Calculated properties

Rb2Fe3Ge5O14 [P-1, triclinic] | PBE+U | computed gap between occupied and unoccupied bands at the sampled k-points (may overestimate the band gap, reported as 0 below 0.1 eV): 1.34 eV
Sr3Nb2CrO9 [P-3m1] | PBE+U | computed gap between occupied and unoccupied bands at the sampled k-points (may overestimate the band gap, reported as 0 below 0.1 eV): 0.00 eV
Mg23Eu6C [Fm-3m] | PBE+U | computed gap between occupied and unoccupied bands at the sampled k-points (may overestimate the band gap, reported as 0 below 0.1 eV): 0.00 eV
MnRhGe [Ima2] | PBE | computed gap between occupied and unoccupied bands at the sampled k-points (may overestimate the band gap, reported as 0 below 0.1 eV): 0.00 eV
MgFeCo4O8 [I-4m2, tetragonal] | r2SCAN | computed gap between occupied and unoccupied bands at the sampled k-points (may overestimate the band gap, reported as 0 below 0.1 eV): 0.00 eV
SrMn2Sn2 [Cmcm, orthorhombic] | PBE | computed gap between occupied and unoccupied bands at the sampled k-points (may overestimate the band gap, reported as 0 below 0.1 eV): 0.00 eV
LiScCoF6 [P42nm, tetragonal] | r2SCAN | computed gap between occupied and unoccupied bands at the sampled k-points (may overestimate the band gap, reported as 0 below 0.1 eV): 1.99 eV
EuHg2P4 [Fddd, orthorhombic] | PBE+U | computed gap between occupied and unoccupied bands at the sampled k-points (may overestimate the band gap, reported as 0 below 0.1 eV): 0.00 eV